First-principles data

With rev-vdW-DF2, we obtain for B adatom on Mo(111) a shortest B–Mo bond length between adsorbate and surface of 2.10 Å.